DFT results

Task: estimate the Boltzmann equation in r2SCAN+rVV10, with As's mass set to 124.5 result for CuGa2AsTe2 (I-4m2, No. 119) (temperature: 300, mass of: As, mass: 124.5).
Answer: mean lattice thermal conductivity at 300 K by the Boltzmann equation in r2SCAN, with one element's mass changed 16.80 W/(m K), lattice thermal conductivity in its best direction at 300 K by the Boltzmann equation in r2SCAN, with one element's mass changed 19.06 W/(m K), lattice thermal conductivity in its worst direction at 300 K by the Boltzmann equation in r2SCAN, with one element's mass changed 12.29 W/(m K), ratio of the best direction's lattice thermal conductivity to the worst's at 300 K by the Boltzmann equation in r2SCAN, with one element's mass changed 1.55, mean lattice thermal conductivity with one isotope of each element at 300 K by the Boltzmann equation in r2SCAN, with one element's mass changed 17.21 W/(m K) and mean width of the phonons, as a share of their frequency, at 300 K by the Boltzmann equation in r2SCAN, with one element's mass changed 0.76 %

Q: What does Boltzmann equation in r2SCAN, with Cd's mass set to 55.9 give for Cu2CdSiS4 (Pmn2_1, No. 31) (temperature: 300, mass of: Cd, mass: 55.9)?
A: The mean lattice thermal conductivity at 300 K by the Boltzmann equation in r2SCAN, with one element's mass changed is 3.93 W/(m K), the lattice thermal conductivity in its best direction at 300 K by the Boltzmann equation in r2SCAN, with one element's mass changed is 4.36 W/(m K), the lattice thermal conductivity in its worst direction at 300 K by the Boltzmann equation in r2SCAN, with one element's mass changed is 3.41 W/(m K), the ratio of the best direction's lattice thermal conductivity to the worst's at 300 K by the Boltzmann equation in r2SCAN, with one element's mass changed is 1.28, the mean lattice thermal conductivity with one isotope of each element at 300 K by the Boltzmann equation in r2SCAN, with one element's mass changed is 3.95 W/(m K) and the mean width of the phonons, as a share of their frequency, at 300 K by the Boltzmann equation in r2SCAN, with one element's mass changed is 2.92 %.

Task: estimate the Boltzmann equation in r2SCAN+rVV10, with Ga's mass set to 27 result for GaAl4Sb5 (I-4, No. 82) (temperature: 300, mass of: Ga, mass: 27.0).
Answer: mean lattice thermal conductivity at 300 K by the Boltzmann equation in r2SCAN, with one element's mass changed 47.85 W/(m K), lattice thermal conductivity in its best direction at 300 K by the Boltzmann equation in r2SCAN, with one element's mass changed 48.57 W/(m K), lattice thermal conductivity in its worst direction at 300 K by the Boltzmann equation in r2SCAN, with one element's mass changed 46.40 W/(m K), ratio of the best direction's lattice thermal conductivity to the worst's at 300 K by the Boltzmann equation in r2SCAN, with one element's mass changed 1.05, mean lattice thermal conductivity with one isotope of each element at 300 K by the Boltzmann equation in r2SCAN, with one element's mass changed 49.26 W/(m K) and mean width of the phonons, as a share of their frequency, at 300 K by the Boltzmann equation in r2SCAN, with one element's mass changed 0.20 %

Q: What does Boltzmann equation in r2SCAN, with Cd's mass set to 24.3 give for Mg4CdSe5 (P3m1) (temperature: 300, mass of: Cd, mass: 24.3)?
A: The mean lattice thermal conductivity at 300 K by the Boltzmann equation in r2SCAN, with one element's mass changed is 13.90 W/(m K), the lattice thermal conductivity in its best direction at 300 K by the Boltzmann equation in r2SCAN, with one element's mass changed is 15.13 W/(m K), the lattice thermal conductivity in its worst direction at 300 K by the Boltzmann equation in r2SCAN, with one element's mass changed is 11.45 W/(m K), the ratio of the best direction's lattice thermal conductivity to the worst's at 300 K by the Boltzmann equation in r2SCAN, with one element's mass changed is 1.32, the mean lattice thermal conductivity with one isotope of each element at 300 K by the Boltzmann equation in r2SCAN, with one element's mass changed is 14.82 W/(m K) and the mean width of the phonons, as a share of their frequency, at 300 K by the Boltzmann equation in r2SCAN, with one element's mass changed is 0.92 %.

Q: What does Boltzmann equation in r2SCAN, with Al's mass set to 69.7 give for painite (CaAl9ZrO15(BO3)) (temperature: 300, mass of: Al, mass: 69.7)?
A: The mean lattice thermal conductivity at 300 K by the Boltzmann equation in r2SCAN, with one element's mass changed is 5.66 W/(m K), the lattice thermal conductivity in its best direction at 300 K by the Boltzmann equation in r2SCAN, with one element's mass changed is 7.25 W/(m K), the lattice thermal conductivity in its worst direction at 300 K by the Boltzmann equation in r2SCAN, with one element's mass changed is 4.86 W/(m K), the ratio of the best direction's lattice thermal conductivity to the worst's at 300 K by the Boltzmann equation in r2SCAN, with one element's mass changed is 1.49, the mean lattice thermal conductivity with one isotope of each element at 300 K by the Boltzmann equation in r2SCAN, with one element's mass changed is 5.73 W/(m K) and the mean width of the phonons, as a share of their frequency, at 300 K by the Boltzmann equation in r2SCAN, with one element's mass changed is 1.61 %.

Q: What does Boltzmann equation in r2SCAN+rVV10, with N's mass set to 56 give for ditungsten nitride (P6_3/mmc, No. 194) (temperature: 300, grain: 20, mass of: N, mass: 56.0) (remark: without scattering by electrons; metallic, and in good metals electrons carry most of the heat; the lattice part leaves out scattering by electrons, so may be too high)?
A: The mean lattice thermal conductivity at 300 K by the Boltzmann equation in r2SCAN, with one element's mass changed is 49.94 W/(m K), the lattice thermal conductivity in its best direction at 300 K by the Boltzmann equation in r2SCAN, with one element's mass changed is 59.28 W/(m K), the lattice thermal conductivity in its worst direction at 300 K by the Boltzmann equation in r2SCAN, with one element's mass changed is 31.27 W/(m K), the ratio of the best direction's lattice thermal conductivity to the worst's at 300 K by the Boltzmann equation in r2SCAN, with one element's mass changed is 1.90, the mean lattice thermal conductivity with one isotope of each element at 300 K by the Boltzmann equation in r2SCAN, with one element's mass changed is 52.56 W/(m K) and the lattice thermal conductivity along a at 300 K by the Boltzmann equation in r2SCAN, with one element's mass changed is 59.28 W/(m K).

Task: estimate the Boltzmann equation in r2SCAN, with F's mass set to 1 result for SrAlGeF (P3m1, No. 156) (temperature: 300, mass of: F, mass: 1.0).
Answer: mean lattice thermal conductivity at 300 K by the Boltzmann equation in r2SCAN, with one element's mass changed 5.93 W/(m K), lattice thermal conductivity in its best direction at 300 K by the Boltzmann equation in r2SCAN, with one element's mass changed 6.53 W/(m K), lattice thermal conductivity in its worst direction at 300 K by the Boltzmann equation in r2SCAN, with one element's mass changed 4.74 W/(m K), ratio of the best direction's lattice thermal conductivity to the worst's at 300 K by the Boltzmann equation in r2SCAN, with one element's mass changed 1.38, mean lattice thermal conductivity with one isotope of each element at 300 K by the Boltzmann equation in r2SCAN, with one element's mass changed 6.07 W/(m K) and mean width of the phonons, as a share of their frequency, at 300 K by the Boltzmann equation in r2SCAN, with one element's mass changed 1.44 %

Q: What does Boltzmann equation in r2SCAN, with Ga's mass set to 27 give for Ga2CS (I-42d) (temperature: 300, mass of: Ga, mass: 27.0)?
A: The mean lattice thermal conductivity at 300 K by the Boltzmann equation in r2SCAN, with one element's mass changed is 44.65 W/(m K), the lattice thermal conductivity in its best direction at 300 K by the Boltzmann equation in r2SCAN, with one element's mass changed is 50.92 W/(m K), the lattice thermal conductivity in its worst direction at 300 K by the Boltzmann equation in r2SCAN, with one element's mass changed is 41.52 W/(m K), the ratio of the best direction's lattice thermal conductivity to the worst's at 300 K by the Boltzmann equation in r2SCAN, with one element's mass changed is 1.23, the mean lattice thermal conductivity with one isotope of each element at 300 K by the Boltzmann equation in r2SCAN, with one element's mass changed is 46.36 W/(m K) and the mean width of the phonons, as a share of their frequency, at 300 K by the Boltzmann equation in r2SCAN, with one element's mass changed is 0.40 %.

Q: What does Boltzmann equation in r2SCAN+rVV10, with S's mass set to 127.6 give for As2Te2S (P2_1/c, No. 14) (temperature: 300, mass of: S, mass: 127.6)?
A: The mean lattice thermal conductivity at 300 K by the Boltzmann equation in r2SCAN, with one element's mass changed is 1.80 W/(m K), the lattice thermal conductivity in its best direction at 300 K by the Boltzmann equation in r2SCAN, with one element's mass changed is 2.96 W/(m K), the lattice thermal conductivity in its worst direction at 300 K by the Boltzmann equation in r2SCAN, with one element's mass changed is 0.75 W/(m K), the ratio of the best direction's lattice thermal conductivity to the worst's at 300 K by the Boltzmann equation in r2SCAN, with one element's mass changed is 3.96, the mean lattice thermal conductivity with one isotope of each element at 300 K by the Boltzmann equation in r2SCAN, with one element's mass changed is 1.82 W/(m K) and the mean width of the phonons, as a share of their frequency, at 300 K by the Boltzmann equation in r2SCAN, with one element's mass changed is 1.04 %.

Task: estimate the Boltzmann equation in r2SCAN, with Al's mass set to 69.7 result for Ga2AlN3 (Cmc2_1, No. 36) (temperature: 300, grain: 20, mass of: Al, mass: 69.7).
Answer: mean lattice thermal conductivity at 300 K by the Boltzmann equation in r2SCAN, with one element's mass changed 199.60 W/(m K), lattice thermal conductivity in its best direction at 300 K by the Boltzmann equation in r2SCAN, with one element's mass changed 209.84 W/(m K), lattice thermal conductivity in its worst direction at 300 K by the Boltzmann equation in r2SCAN, with one element's mass changed 185.97 W/(m K), ratio of the best direction's lattice thermal conductivity to the worst's at 300 K by the Boltzmann equation in r2SCAN, with one element's mass changed 1.13, mean lattice thermal conductivity with one isotope of each element at 300 K by the Boltzmann equation in r2SCAN, with one element's mass changed 239.19 W/(m K) and mean width of the phonons, as a share of their frequency, at 300 K by the Boltzmann equation in r2SCAN, with one element's mass changed 0.21 %

Q: What does Boltzmann equation in r2SCAN, with Mg's mass set to 61 give for YbMg2Bi2 (P-3m1, No. 164) (temperature: 300, mass of: Mg, mass: 61.0) (remark: without scattering by electrons)?
A: The mean lattice thermal conductivity at 300 K by the Boltzmann equation in r2SCAN, with one element's mass changed is 2.84 W/(m K), the lattice thermal conductivity in its best direction at 300 K by the Boltzmann equation in r2SCAN, with one element's mass changed is 3.37 W/(m K), the lattice thermal conductivity in its worst direction at 300 K by the Boltzmann equation in r2SCAN, with one element's mass changed is 2.57 W/(m K), the ratio of the best direction's lattice thermal conductivity to the worst's at 300 K by the Boltzmann equation in r2SCAN, with one element's mass changed is 1.31, the mean lattice thermal conductivity with one isotope of each element at 300 K by the Boltzmann equation in r2SCAN, with one element's mass changed is 2.86 W/(m K) and the lattice thermal conductivity along a at 300 K by the Boltzmann equation in r2SCAN, with one element's mass changed is 2.57 W/(m K).

Q: What does Boltzmann equation in r2SCAN, with In's mass set to 27 give for CuInSeS (I2_12_12_1, No. 24) (temperature: 300, mass of: In, mass: 27.0)?
A: The mean lattice thermal conductivity at 300 K by the Boltzmann equation in r2SCAN, with one element's mass changed is 4.42 W/(m K), the lattice thermal conductivity in its best direction at 300 K by the Boltzmann equation in r2SCAN, with one element's mass changed is 4.58 W/(m K), the lattice thermal conductivity in its worst direction at 300 K by the Boltzmann equation in r2SCAN, with one element's mass changed is 4.34 W/(m K), the ratio of the best direction's lattice thermal conductivity to the worst's at 300 K by the Boltzmann equation in r2SCAN, with one element's mass changed is 1.06, the mean lattice thermal conductivity with one isotope of each element at 300 K by the Boltzmann equation in r2SCAN, with one element's mass changed is 4.45 W/(m K) and the mean width of the phonons, as a share of their frequency, at 300 K by the Boltzmann equation in r2SCAN, with one element's mass changed is 2.80 %.

Q: What does Boltzmann equation in r2SCAN, with Sb's mass set to 180.9 give for chromium antimonate (I4_1md, No. 109) (temperature: 300, mass of: Sb, mass: 180.9) (remark: without scattering by spins)?
A: The mean lattice thermal conductivity at 300 K by the Boltzmann equation in r2SCAN, with one element's mass changed is 34.82 W/(m K), the lattice thermal conductivity in its best direction at 300 K by the Boltzmann equation in r2SCAN, with one element's mass changed is 40.41 W/(m K), the lattice thermal conductivity in its worst direction at 300 K by the Boltzmann equation in r2SCAN, with one element's mass changed is 32.03 W/(m K), the ratio of the best direction's lattice thermal conductivity to the worst's at 300 K by the Boltzmann equation in r2SCAN, with one element's mass changed is 1.26, the mean lattice thermal conductivity with one isotope of each element at 300 K by the Boltzmann equation in r2SCAN, with one element's mass changed is 35.30 W/(m K) and the lattice thermal conductivity along a at 300 K by the Boltzmann equation in r2SCAN, with one element's mass changed is 32.03 W/(m K).

Q: What does Boltzmann equation in r2SCAN, with As's mass set to 31 give for Zn2Ge2AsP3 (C2, No. 5) (temperature: 300, mass of: As, mass: 31.0)?
A: The mean lattice thermal conductivity at 300 K by the Boltzmann equation in r2SCAN, with one element's mass changed is 37.14 W/(m K), the lattice thermal conductivity in its best direction at 300 K by the Boltzmann equation in r2SCAN, with one element's mass changed is 39.07 W/(m K), the lattice thermal conductivity in its worst direction at 300 K by the Boltzmann equation in r2SCAN, with one element's mass changed is 34.58 W/(m K), the ratio of the best direction's lattice thermal conductivity to the worst's at 300 K by the Boltzmann equation in r2SCAN, with one element's mass changed is 1.13, the mean lattice thermal conductivity with one isotope of each element at 300 K by the Boltzmann equation in r2SCAN, with one element's mass changed is 40.28 W/(m K) and the mean width of the phonons, as a share of their frequency, at 300 K by the Boltzmann equation in r2SCAN, with one element's mass changed is 0.70 %.

Task: estimate the Boltzmann equation in r2SCAN, with S's mass set to 127.6 result for Y2Se2S (Immm, No. 71) (temperature: 300, mass of: S, mass: 127.6).
Answer: mean lattice thermal conductivity at 300 K by the Boltzmann equation in r2SCAN, with one element's mass changed 6.89 W/(m K), lattice thermal conductivity in its best direction at 300 K by the Boltzmann equation in r2SCAN, with one element's mass changed 9.15 W/(m K), lattice thermal conductivity in its worst direction at 300 K by the Boltzmann equation in r2SCAN, with one element's mass changed 3.92 W/(m K), ratio of the best direction's lattice thermal conductivity to the worst's at 300 K by the Boltzmann equation in r2SCAN, with one element's mass changed 2.34, mean lattice thermal conductivity with one isotope of each element at 300 K by the Boltzmann equation in r2SCAN, with one element's mass changed 7.00 W/(m K) and mean width of the phonons, as a share of their frequency, at 300 K by the Boltzmann equation in r2SCAN, with one element's mass changed 1.15 %

Q: What does Boltzmann equation in r2SCAN, with Ho's mass set to 24.3 give for Ho2MgTiO6 (P2_1/c, No. 14) (temperature: 300, mass of: Ho, mass: 24.3)?
A: The mean lattice thermal conductivity at 300 K by the Boltzmann equation in r2SCAN, with one element's mass changed is 6.86 W/(m K), the lattice thermal conductivity in its best direction at 300 K by the Boltzmann equation in r2SCAN, with one element's mass changed is 7.03 W/(m K), the lattice thermal conductivity in its worst direction at 300 K by the Boltzmann equation in r2SCAN, with one element's mass changed is 6.68 W/(m K), the ratio of the best direction's lattice thermal conductivity to the worst's at 300 K by the Boltzmann equation in r2SCAN, with one element's mass changed is 1.05, the mean lattice thermal conductivity with one isotope of each element at 300 K by the Boltzmann equation in r2SCAN, with one element's mass changed is 6.89 W/(m K) and the mean width of the phonons, as a share of their frequency, at 300 K by the Boltzmann equation in r2SCAN, with one element's mass changed is 1.97 %.

Q: What does Boltzmann equation in r2SCAN, with Hg's mass set to 89.2 give for CuHgInTe3 (C222_1, No. 20) (temperature: 300, mass of: Hg, mass: 89.2) (remark: without scattering by electrons)?
A: The mean lattice thermal conductivity at 300 K by the Boltzmann equation in r2SCAN, with one element's mass changed is 2.51 W/(m K), the lattice thermal conductivity in its best direction at 300 K by the Boltzmann equation in r2SCAN, with one element's mass changed is 2.81 W/(m K), the lattice thermal conductivity in its worst direction at 300 K by the Boltzmann equation in r2SCAN, with one element's mass changed is 1.98 W/(m K), the ratio of the best direction's lattice thermal conductivity to the worst's at 300 K by the Boltzmann equation in r2SCAN, with one element's mass changed is 1.42, the mean lattice thermal conductivity with one isotope of each element at 300 K by the Boltzmann equation in r2SCAN, with one element's mass changed is 2.52 W/(m K) and the lattice thermal conductivity along a at 300 K by the Boltzmann equation in r2SCAN, with one element's mass changed is 1.98 W/(m K).

Task: estimate the Boltzmann equation in r2SCAN+rVV10, with Sr's mass set to 138.9 result for SrPdTeO6 (P312, No. 149) (temperature: 300, mass of: Sr, mass: 138.9).
Answer: mean lattice thermal conductivity at 300 K by the Boltzmann equation in r2SCAN, with one element's mass changed 9.39 W/(m K), lattice thermal conductivity in its best direction at 300 K by the Boltzmann equation in r2SCAN, with one element's mass changed 11.34 W/(m K), lattice thermal conductivity in its worst direction at 300 K by the Boltzmann equation in r2SCAN, with one element's mass changed 5.48 W/(m K), ratio of the best direction's lattice thermal conductivity to the worst's at 300 K by the Boltzmann equation in r2SCAN, with one element's mass changed 2.07, mean lattice thermal conductivity with one isotope of each element at 300 K by the Boltzmann equation in r2SCAN, with one element's mass changed 9.57 W/(m K) and mean width of the phonons, as a share of their frequency, at 300 K by the Boltzmann equation in r2SCAN, with one element's mass changed 0.71 %

Q: What does Boltzmann equation in r2SCAN, with K's mass set to 156 give for KZn4Sb3O12 (R3, No. 146) (temperature: 300, mass of: K, mass: 156.0)?
A: The mean lattice thermal conductivity at 300 K by the Boltzmann equation in r2SCAN, with one element's mass changed is 3.29 W/(m K), the lattice thermal conductivity in its best direction at 300 K by the Boltzmann equation in r2SCAN, with one element's mass changed is 3.46 W/(m K), the lattice thermal conductivity in its worst direction at 300 K by the Boltzmann equation in r2SCAN, with one element's mass changed is 3.20 W/(m K), the ratio of the best direction's lattice thermal conductivity to the worst's at 300 K by the Boltzmann equation in r2SCAN, with one element's mass changed is 1.08, the mean lattice thermal conductivity with one isotope of each element at 300 K by the Boltzmann equation in r2SCAN, with one element's mass changed is 3.33 W/(m K) and the mean width of the phonons, as a share of their frequency, at 300 K by the Boltzmann equation in r2SCAN, with one element's mass changed is 1.47 %.

Q: What does Boltzmann equation in r2SCAN, with Hg's mass set to 112.4 give for Cu2HgSiSe3S (Cm) (temperature: 300, mass of: Hg, mass: 112.4)?
A: The mean lattice thermal conductivity at 300 K by the Boltzmann equation in r2SCAN, with one element's mass changed is 1.68 W/(m K), the lattice thermal conductivity in its best direction at 300 K by the Boltzmann equation in r2SCAN, with one element's mass changed is 1.85 W/(m K), the lattice thermal conductivity in its worst direction at 300 K by the Boltzmann equation in r2SCAN, with one element's mass changed is 1.37 W/(m K), the ratio of the best direction's lattice thermal conductivity to the worst's at 300 K by the Boltzmann equation in r2SCAN, with one element's mass changed is 1.35, the mean lattice thermal conductivity with one isotope of each element at 300 K by the Boltzmann equation in r2SCAN, with one element's mass changed is 1.69 W/(m K) and the mean width of the phonons, as a share of their frequency, at 300 K by the Boltzmann equation in r2SCAN, with one element's mass changed is 4.31 %.

Q: What does Boltzmann equation in r2SCAN, with K's mass set to 133 give for K2MnSe2 (Ibam, No. 72) (temperature: 300, mass of: K, mass: 133.0) (remark: without scattering by spins)?
A: The mean lattice thermal conductivity at 300 K by the Boltzmann equation in r2SCAN, with one element's mass changed is 0.90 W/(m K), the lattice thermal conductivity in its best direction at 300 K by the Boltzmann equation in r2SCAN, with one element's mass changed is 1.34 W/(m K), the lattice thermal conductivity in its worst direction at 300 K by the Boltzmann equation in r2SCAN, with one element's mass changed is 0.59 W/(m K), the ratio of the best direction's lattice thermal conductivity to the worst's at 300 K by the Boltzmann equation in r2SCAN, with one element's mass changed is 2.29, the mean lattice thermal conductivity with one isotope of each element at 300 K by the Boltzmann equation in r2SCAN, with one element's mass changed is 0.90 W/(m K) and the lattice thermal conductivity along a at 300 K by the Boltzmann equation in r2SCAN, with one element's mass changed is 0.76 W/(m K).

Task: estimate the Boltzmann equation in r2SCAN, with Ag's mass set to 63.5 result for delafossite AgScO2 (R-3m, No. 166) (temperature: 300, mass of: Ag, mass: 63.5).
Answer: mean lattice thermal conductivity at 300 K by the Boltzmann equation in r2SCAN, with one element's mass changed 24.86 W/(m K), lattice thermal conductivity in its best direction at 300 K by the Boltzmann equation in r2SCAN, with one element's mass changed 32.06 W/(m K), lattice thermal conductivity in its worst direction at 300 K by the Boltzmann equation in r2SCAN, with one element's mass changed 21.25 W/(m K), ratio of the best direction's lattice thermal conductivity to the worst's at 300 K by the Boltzmann equation in r2SCAN, with one element's mass changed 1.51, mean lattice thermal conductivity with one isotope of each element at 300 K by the Boltzmann equation in r2SCAN, with one element's mass changed 24.94 W/(m K) and mean width of the phonons, as a share of their frequency, at 300 K by the Boltzmann equation in r2SCAN, with one element's mass changed 3.34 %

Task: estimate the Boltzmann equation in r2SCAN, with K's mass set to 85.5 result for cubic potassium trifluorozincate (temperature: 300, mass of: K, mass: 85.5).
Answer: mean lattice thermal conductivity at 300 K by the Boltzmann equation in r2SCAN, with one element's mass changed 2.74 W/(m K), lattice thermal conductivity in its best direction at 300 K by the Boltzmann equation in r2SCAN, with one element's mass changed 2.74 W/(m K), lattice thermal conductivity in its worst direction at 300 K by the Boltzmann equation in r2SCAN, with one element's mass changed 2.74 W/(m K), ratio of the best direction's lattice thermal conductivity to the worst's at 300 K by the Boltzmann equation in r2SCAN, with one element's mass changed 1.00, mean lattice thermal conductivity with one isotope of each element at 300 K by the Boltzmann equation in r2SCAN, with one element's mass changed 2.76 W/(m K) and mean width of the phonons, as a share of their frequency, at 300 K by the Boltzmann equation in r2SCAN, with one element's mass changed 6.99 %

Q: What does Boltzmann equation in r2SCAN, with Ti's mass set to 300 give for Sc2TiO5 (Cmc2_1, No. 36) (temperature: 300, mass of: Ti, mass: 300.0)?
A: The mean lattice thermal conductivity at 300 K by the Boltzmann equation in r2SCAN, with one element's mass changed is 6.72 W/(m K), the lattice thermal conductivity in its best direction at 300 K by the Boltzmann equation in r2SCAN, with one element's mass changed is 8.87 W/(m K), the lattice thermal conductivity in its worst direction at 300 K by the Boltzmann equation in r2SCAN, with one element's mass changed is 5.06 W/(m K), the ratio of the best direction's lattice thermal conductivity to the worst's at 300 K by the Boltzmann equation in r2SCAN, with one element's mass changed is 1.75, the mean lattice thermal conductivity with one isotope of each element at 300 K by the Boltzmann equation in r2SCAN, with one element's mass changed is 6.79 W/(m K) and the mean width of the phonons, as a share of their frequency, at 300 K by the Boltzmann equation in r2SCAN, with one element's mass changed is 2.62 %.

Q: What does Boltzmann equation in r2SCAN+rVV10, with Zn's mass set to 112.4 give for Mg4ZnSe5 (R3m) (temperature: 300, grain: 20, mass of: Zn, mass: 112.4)?
A: The mean lattice thermal conductivity at 300 K by the Boltzmann equation in r2SCAN, with one element's mass changed is 10.04 W/(m K), the lattice thermal conductivity in its best direction at 300 K by the Boltzmann equation in r2SCAN, with one element's mass changed is 11.90 W/(m K), the lattice thermal conductivity in its worst direction at 300 K by the Boltzmann equation in r2SCAN, with one element's mass changed is 6.31 W/(m K), the ratio of the best direction's lattice thermal conductivity to the worst's at 300 K by the Boltzmann equation in r2SCAN, with one element's mass changed is 1.89, the mean lattice thermal conductivity with one isotope of each element at 300 K by the Boltzmann equation in r2SCAN, with one element's mass changed is 10.71 W/(m K) and the mean width of the phonons, as a share of their frequency, at 300 K by the Boltzmann equation in r2SCAN, with one element's mass changed is 0.84 %.

Q: What does Boltzmann equation in r2SCAN, with O's mass set to 70 give for Sr6ZrO8 (Fm-3m, No. 225) (temperature: 300, mass of: O, mass: 70.0)?
A: The mean lattice thermal conductivity at 300 K by the Boltzmann equation in r2SCAN, with one element's mass changed is 3.72 W/(m K), the lattice thermal conductivity in its best direction at 300 K by the Boltzmann equation in r2SCAN, with one element's mass changed is 3.72 W/(m K), the lattice thermal conductivity in its worst direction at 300 K by the Boltzmann equation in r2SCAN, with one element's mass changed is 3.72 W/(m K), the ratio of the best direction's lattice thermal conductivity to the worst's at 300 K by the Boltzmann equation in r2SCAN, with one element's mass changed is 1.00, the mean lattice thermal conductivity with one isotope of each element at 300 K by the Boltzmann equation in r2SCAN, with one element's mass changed is 3.73 W/(m K) and the mean width of the phonons, as a share of their frequency, at 300 K by the Boltzmann equation in r2SCAN, with one element's mass changed is 1.60 %.

Task: estimate the Boltzmann equation in r2SCAN, with Al's mass set to 69.7 result for GaAl2N3 (Cmc2_1, No. 36) (temperature: 300, mass of: Al, mass: 69.7).
Answer: mean lattice thermal conductivity at 300 K by the Boltzmann equation in r2SCAN, with one element's mass changed 221.33 W/(m K), lattice thermal conductivity in its best direction at 300 K by the Boltzmann equation in r2SCAN, with one element's mass changed 229.52 W/(m K), lattice thermal conductivity in its worst direction at 300 K by the Boltzmann equation in r2SCAN, with one element's mass changed 208.49 W/(m K), ratio of the best direction's lattice thermal conductivity to the worst's at 300 K by the Boltzmann equation in r2SCAN, with one element's mass changed 1.10, mean lattice thermal conductivity with one isotope of each element at 300 K by the Boltzmann equation in r2SCAN, with one element's mass changed 245.72 W/(m K) and mean width of the phonons, as a share of their frequency, at 300 K by the Boltzmann equation in r2SCAN, with one element's mass changed 0.22 %

Q: What does Boltzmann equation in r2SCAN+rVV10, with Pb's mass set to 118.7 give for lead(IV) sulfide (P-3m1, No. 164) (temperature: 300, mass of: Pb, mass: 118.7)?
A: The mean lattice thermal conductivity at 300 K by the Boltzmann equation in r2SCAN, with one element's mass changed is 4.67 W/(m K), the lattice thermal conductivity in its best direction at 300 K by the Boltzmann equation in r2SCAN, with one element's mass changed is 6.25 W/(m K), the lattice thermal conductivity in its worst direction at 300 K by the Boltzmann equation in r2SCAN, with one element's mass changed is 1.52 W/(m K), the ratio of the best direction's lattice thermal conductivity to the worst's at 300 K by the Boltzmann equation in r2SCAN, with one element's mass changed is 4.12, the mean lattice thermal conductivity with one isotope of each element at 300 K by the Boltzmann equation in r2SCAN, with one element's mass changed is 4.68 W/(m K) and the mean width of the phonons, as a share of their frequency, at 300 K by the Boltzmann equation in r2SCAN, with one element's mass changed is 3.50 %.

Task: estimate the Boltzmann equation in r2SCAN, with Zn's mass set to 14 result for zinc cyanamide (I-42d, No. 122) (temperature: 300, grain: 20, mass of: Zn, mass: 14.0).
Answer: mean lattice thermal conductivity at 300 K by the Boltzmann equation in r2SCAN, with one element's mass changed 7.98 W/(m K), lattice thermal conductivity in its best direction at 300 K by the Boltzmann equation in r2SCAN, with one element's mass changed 9.29 W/(m K), lattice thermal conductivity in its worst direction at 300 K by the Boltzmann equation in r2SCAN, with one element's mass changed 7.32 W/(m K), ratio of the best direction's lattice thermal conductivity to the worst's at 300 K by the Boltzmann equation in r2SCAN, with one element's mass changed 1.27, mean lattice thermal conductivity with one isotope of each element at 300 K by the Boltzmann equation in r2SCAN, with one element's mass changed 8.01 W/(m K) and mean width of the phonons, as a share of their frequency, at 300 K by the Boltzmann equation in r2SCAN, with one element's mass changed 1.54 %

Q: What does Boltzmann equation in r2SCAN, with Hg's mass set to 112.4 give for HgCd4Te5 (R3m) (temperature: 300, mass of: Hg, mass: 112.4)?
A: The mean lattice thermal conductivity at 300 K by the Boltzmann equation in r2SCAN, with one element's mass changed is 2.14 W/(m K), the lattice thermal conductivity in its best direction at 300 K by the Boltzmann equation in r2SCAN, with one element's mass changed is 2.15 W/(m K), the lattice thermal conductivity in its worst direction at 300 K by the Boltzmann equation in r2SCAN, with one element's mass changed is 2.13 W/(m K), the ratio of the best direction's lattice thermal conductivity to the worst's at 300 K by the Boltzmann equation in r2SCAN, with one element's mass changed is 1.01, the mean lattice thermal conductivity with one isotope of each element at 300 K by the Boltzmann equation in r2SCAN, with one element's mass changed is 2.16 W/(m K) and the mean width of the phonons, as a share of their frequency, at 300 K by the Boltzmann equation in r2SCAN, with one element's mass changed is 4.67 %.

Task: estimate the Boltzmann equation in r2SCAN+rVV10, with Li's mass set to 64 result for LiAlTe2 (I-42d) (temperature: 300, mass of: Li, mass: 64.0).
Answer: mean lattice thermal conductivity at 300 K by the Boltzmann equation in r2SCAN, with one element's mass changed 3.64 W/(m K), lattice thermal conductivity in its best direction at 300 K by the Boltzmann equation in r2SCAN, with one element's mass changed 4.08 W/(m K), lattice thermal conductivity in its worst direction at 300 K by the Boltzmann equation in r2SCAN, with one element's mass changed 3.42 W/(m K), ratio of the best direction's lattice thermal conductivity to the worst's at 300 K by the Boltzmann equation in r2SCAN, with one element's mass changed 1.19, mean lattice thermal conductivity with one isotope of each element at 300 K by the Boltzmann equation in r2SCAN, with one element's mass changed 3.71 W/(m K) and mean width of the phonons, as a share of their frequency, at 300 K by the Boltzmann equation in r2SCAN, with one element's mass changed 1.16 %

Task: estimate the Boltzmann equation in r2SCAN+rVV10, with K's mass set to 132.9 result for KDyCdTe3 (Cmcm, No. 63) (temperature: 300, mass of: K, mass: 132.9).
Answer: mean lattice thermal conductivity at 300 K by the Boltzmann equation in r2SCAN, with one element's mass changed 0.73 W/(m K), lattice thermal conductivity in its best direction at 300 K by the Boltzmann equation in r2SCAN, with one element's mass changed 1.20 W/(m K), lattice thermal conductivity in its worst direction at 300 K by the Boltzmann equation in r2SCAN, with one element's mass changed 0.37 W/(m K), ratio of the best direction's lattice thermal conductivity to the worst's at 300 K by the Boltzmann equation in r2SCAN, with one element's mass changed 3.26, mean lattice thermal conductivity with one isotope of each element at 300 K by the Boltzmann equation in r2SCAN, with one element's mass changed 0.73 W/(m K) and mean width of the phonons, as a share of their frequency, at 300 K by the Boltzmann equation in r2SCAN, with one element's mass changed 3.00 %